DFT results

Crystal & System & Theory & Oxygen-17 quadrupole coupling constant (QCC) [MHz] & net unpaired spin inside the atomic Voronoi polyhedron [electrons] \\
\hline
m-HfO2 & nearest-neighbor Cu_i–Sn_Hf pair, charge +2, spin 1/2, about C1 symmetry, nucleus: O with 1 Cu at 1.90 Å and 3 Hf at 2.13 to 2.20 Å, 1.9 Å from the atom with the most spin & r2SCAN on HSE06 geometries & -3.48 & 0.102 \\